First-principles data

| compound | theory | remark | result |
|---|---|---|---|
| Al0.0625Ga0.9375As0.5Sb0.5/In0.4375Al0.1875Ga0.375As on InP(001) | HSE06 with spin–orbit coupling | - | electron barrier from the first layer into the second -0.348 eV; hole barrier from the first layer into the second 0.442 eV; theoretical first layer's gap 0.824 eV; theoretical second layer's gap 0.918 eV |
| NaSbO3/Ba0.5Sr0.5TiO3 interface on a (001) SrTiO3 substrate | a dielectric-dependent hybrid with spin–orbit coupling | this method failed a lab check: barrier for electrons | electron barrier from the first layer into the second 1.11 eV |